a-InGaZnO4 cooled at a rate of 270 × 10¹² K/s, O atom (bonded to 3 In and 1 Ga; 3.64 Å from the defect) at an O vacancy (charge +2; the missing O was bonded to 1 In, 1 Ga and 1 Zn; nearest metals Zn at 2.1 Å, In at 2.5 Å, Ga at 3.0 Å, Ga at 3.1 Å and Ga at 3.5 Å) | r2SCAN (remark: such values missed their lab check; a learned potential made the glass) | nuclear quadrupole coupling constant C_Q of ¹⁷O 2.90 MHz | EFG tensor asymmetry 0.88